Simulation summary

crystal, symmetry, system, theory, theoretical bandgap energy [eV]
ScZr8, -, "(001) film, around 9 Å in thickness", optPBE-vdW, 0.00
Ru2Ir3Zn, P4/mmm, "(110) face, thickness t = 3.8 Å", HSE06, 0.00
Pb3Sn2SeTe4, I4/mmm, "(110) face, thickness t = 9.5 Å", optB88-vdW, 0.60
chalcopyrite ZnSiSb2, -, "(110) face, thickness t = 8.5 Å", HSE06, 0.58
Ni9Al2Ga, P4/mmm, -, r2SCAN, 0.00
RhPt8Al2, C2/m, "(001) face, thickness t = 17.7 Å", r²SCAN+SOC, 0.00
Mg3Cd3SeSTe4, Cm, -, HSE12s, 2.04
lead disulfide (PbS2), -, "(010) film, around 10 Å in thickness", HSE06, 1.32
Cu2PS4, I-42m, "(101) face, thickness t = 13.8 Å", PBEsol+D3(BJ), 0.00
Mg6SeS2Te3, P31m, -, DD-r²SCANH, 3.19
BaFeNiP2O8, R3, -, GAM, 0.00
ZrSnTe4, Imma, "(110) face, thickness t = 14.0 Å", HSEsol, 0.00